Calculated properties

Within transition-state theory on rev-vdW-DF2//r2SCAN+rVV10, the reaction Mo(CO)6 → Mo(CO)5* + CO at a full inhibitor layer of 1-octanethiol (bound by OctSH + OH* → C8H17S* + H2O; 4.5 per nm²) on amorphous Al2O3 with 7.2 OH per nm² (1.11 nm² cell, gas at 10 Pa) (remark: not checked against measurements; from a constrained structure, not a true saddle; one patch of a glass that a learned potential made; the slab has a lower form; with estimated vibrations) is found to have a common logarithm of the forward reaction rate coefficient (per second, from the adsorbed state) at 250 °C of -33.1.